{"formula": "Ir", "sg": "Fm-3m, No. 225", "case": "kink in a ledge lying along [011] on the (100) surface plane, 6-fold coordinated Ir site (neighbors within 3.25 Å) on vicinal (29 -5 3) with 9.8 Å wide terraces and a kink–kink distance of 10.8 Å, no reconstruction", "xc": "GGA-PBEsol", "z − z_bulk (z along the outward normal of the vicinal surface) [angstrom]": -0.20, "average relative bond-length change Δd/d_bulk [%]": -3.6, "centroid of the occupied d-projected DOS with respect to E_F [eV]": -2.77}